{"formula": "Sc₃Mn₂IrGe₃", "sg": "Amm2, no. 38", "xc": "N12", "volume [Å³ per atom]": 15.5}
{"formula": "perovskite ZnGeO₃", "sg": "Pnma, no. 62", "case": "Pb-for-Ge substitution, 1 out of 8", "xc": "TM", "remark": "doubtful: it includes the strain energy of another functional's geometry", "energy of substitution [eV]": 3.44}
{"formula": "YScAs", "sg": "P4/nmm, no. 129", "case": "(100) slab, t_film = 4.1 Å", "xc": "LDA", "near-Fermi-level density of states (DOS, window half-width ≈ 0.2 eV) [states/eV per atom]": 1.735}
{"formula": "ZrNi₃Si₂", "sg": "P6/mmm, no. 191", "xc": "MGGAC", "near-Fermi-level density of states (DOS, window half-width ≈ 0.4 eV) [states/eV per atom]": 0.466, "spin polarization near E_F [%]": -5.69, "highest spin magnetic moment among all atomic sites [μ_B]": 0.399}
{"formula": "HfTi2V2N5", "sg": "I4/mmm", "case": "(110) surface, 6.3 Å film", "xc": "LDA", "WF [eV]": 3.31}
{"formula": "gamma-Nb₄N₃", "case": "Al-for-Nb substitution (5-fold site), 1 out of 20", "xc": "r2SCAN", "lattice parameter a [angstrom]": 4.378, "lattice constant c [angstrom]": 8.615, "mean distance between the dopant and its 5 nearest neighbours [angstrom]": 2.058, "volumetric strain based on volume per atom [%]": -0.834}
{"formula": "Cs₂LiCoC₆N₆", "sg": "Fm3̄m, no. 225", "case": "neutral missing C atom, 32-atom supercell", "xc": "LDA+U", "total spin magnetic moment of the cell [μ_B]": 2, "highest spin magnetic moment among all atomic sites [μ_B]": 1.181}
{"formula": "Mn₂Co₂SiGe", "sg": "P6̄m2, no. 187", "case": "(112̄0) slab, t_film = 7.9 Å", "xc": "PBEsol", "WF [eV]": 4.81}
{"formula": "Hg₂Zn₃S₂Te₃", "sg": "Imm2, no. 44", "xc": "PET-OMat-S+D3(BJ) (machine-learned potential)", "remark": "without LO-TO splitting", "highest phonon wavenumber at q = 0 (without LO–TO splitting) [cm^-1]": 271}
{"formula": "BaCo₂Ge₂", "sg": "I4/mmm, no. 139", "case": "(100) slab, t_film = 7.9 Å", "xc": "HSE06", "near-Fermi-level density of states (DOS, window half-width ≈ 0.2 eV) [states/eV per atom]": 0.310}
{"formula": "Ag2HgGeS3Se", "sg": "Cm", "case": "(010) surface, 15.9 Å film", "xc": "r2SCAN+SOC", "remark": "doubtful: it includes the strain energy of another functional's geometry", "E_surf [J m-2]": 0.32}
{"formula": "Fe₂CoPt₅Ni₄", "sg": "P1, no. 1", "xc": "PBEsol", "formation energy [eV atom⁻¹]": -0.09}
{"formula": "Ru3Rh", "sg": "P-6m2", "xc": "PBEsol", "compression modulus [GPa]": 334}
{"formula": "WCu4Al3", "sg": "P4/mmm", "xc": "r2SCAN", "near-Fermi-level density of states (DOS, window half-width ≈ 0.2 eV) [states/eV per atom]": 0.216}
{"formula": "Nb₉Pd₂₆Au", "sg": "I4/mmm, no. 139", "xc": "r2SCAN", "lattice parameter a [angstrom]": 11.72, "lattice constant c [angstrom]": 8.032}
{"formula": "SrZnSn₂", "sg": "P2₁/m, no. 11", "case": "(010) slab, t_film = 9.0 Å", "xc": "r2SCAN+SOC", "remark": "doubtful", "near-Fermi-level density of states (DOS, window half-width ≈ 0.2 eV) [states/eV per atom]": 0.308}
{"formula": "Pt₂In₃", "sg": "P3̄m1, no. 164", "case": "Zr-for-In substitution (6-fold site), 1 out of 18", "xc": "PBEsol", "near-Fermi-level density of states (DOS, window half-width ≈ 0.4 eV) [states/eV per atom]": 0.287}
{"formula": "MgBrAt", "sg": "C2/m, no. 12", "case": "Na-for-Mg substitution, 1 out of 12", "xc": "BEEF-vdW", "remark": "doubtful: the moment doesn't fit the electron count, so bands are partly filled on this k-mesh", "total spin magnetic moment of the cell [μ_B]": 0.617, "highest spin magnetic moment among all atomic sites [μ_B]": 0.074}
{"formula": "Zr₆Fe₃Al₈Ni", "sg": "P1̄, no. 2", "case": "far configuration", "xc": "PBEsol", "remark": "not the ground state; doubtful: the cells may be in different spin or electronic states, so their differences needn't come from the stated change", "spin polarization near E_F [%]": -2.20}
{"formula": "Mg2SiO4", "sg": "Fd-3m", "case": "Zr substituting for Mg, 1 in 8", "lab value": "undoped Mg2SiO4 (forsterite, Pnma): band gap 8.8 eV", "xc": "r2SCAN", "calculated widest DOS gap near the Fermi level E_F [eV]": 4.323, "calculated HOMO-LUMO gap [eV]": 0.958}
{"formula": "Pd₄AsN₇", "sg": "R3, no. 146", "xc": "r2SCAN", "volume [Å³ per atom]": 12.1}
{"formula": "BaCaRu₂O₆", "sg": "Pmn2₁, no. 31", "xc": "PBEsol+DMFT", "largest screened d-shell local moment in the paramagnetic phase [μ_B]": 1.156, "maximum instantaneous local moment of a d shell [μ_B]": 1.838, "quasiparticle mass enhancement factor m*/m_b": 2.404}
{"formula": "HfTaSnSe₆", "sg": "Cm, no. 8", "case": "2D form, N = 2 layers", "xc": "r2SCAN+D3(BJ)-ATM+SOC", "remark": "doubtful", "WF [eV]": 5.36}
{"formula": "FePt₄", "sg": "I4/m, no. 87", "case": "(100) slab, t_film = 12.2 Å", "xc": "PBEsol", "net magnetization [μB/atom]": 0.79}
{"formula": "Ga₇As₆Sb", "sg": "I4̄m2, no. 119", "case": "neutral missing Ga atom (site 4 of 4), 28-atom supercell, referenced to the pure elements", "xc": "r2SCAN+SOC", "remark": "doubtful: it includes the strain energy of another functional's geometry", "energy of formation [eV]": 3.74}
{"formula": "delafossite LaCuO₂", "sg": "R3̄m, no. 166", "case": "Cr-for-Cu substitution, 1 out of 8", "xc": "LDA", "total spin magnetic moment of the cell [μ_B]": 5}
{"formula": "HfZrMoRh", "sg": "P4mm, no. 99", "case": "neutral Mo antisite on the Rh site, 32-atom supercell, referenced to the pure elements", "xc": "PBEsol", "energy of formation [eV]": 1.89}
{"formula": "Cs₅CuBi₂", "sg": "R3̄m, no. 166", "case": "neutral missing Cs atom (14-fold site), 32-atom supercell, referenced to the pure elements", "xc": "SevenNet-0+D3(BJ) (machine-learned potential)", "energy of formation [eV]": 0.18}
{"formula": "Fe₆Pt₃PdNi₂", "sg": "P4/mmm, no. 123", "case": "Co-for-Fe substitution (site 1 of 3), doped with 8.33% cobalt", "xc": "PBEsol", "near-Fermi-level density of states (DOS, window half-width ≈ 0.4 eV) [states/eV per atom]": 0.818, "spin polarization near E_F [%]": -46.34, "total spin magnetic moment of the cell [μ_B]": 37.66, "highest spin magnetic moment among all atomic sites [μ_B]": 2.887}
{"formula": "Fe2CoPd8", "sg": "C2/m", "xc": "PBEsol", "remark": "doubtful", "formation energy [eV atom⁻¹]": -0.06}
{"formula": "YAu2", "sg": "I4/mmm", "case": "(001) surface, 17.9 Å film", "xc": "HSEsol", "WF [eV]": 4.75}
{"formula": "MgCd₄S₅", "sg": "R3m, no. 160", "case": "(112̄0) slab, t_film = 8.2 Å", "xc": "HSE06", "calculated E_gap [eV]": 2.92}